cubic Ca3SnO(110) with a cubic Ca(110) overlayer was studied in r2SCAN+rVV10, where its minimum distance across the interface d_min equals 2.31 Å and its interfacial dipole equals 1.16 eV.